## wurtzite MgTe (P63mc)
HSEsol results
E_f: -1.02 eV atom⁻¹
measured: formation enthalpy -209.3 kJ/mol (wurtzite, 298 K)

## TaMoN (P4/nmm)
r²SCAN results
E_f: -0.89 eV atom⁻¹

## V3PN (Cmcm)
r²SCAN results
E_f: -1.05 eV atom⁻¹

## MgCdSeS (Pca21)
r²SCAN results
E_f: -1.19 eV atom⁻¹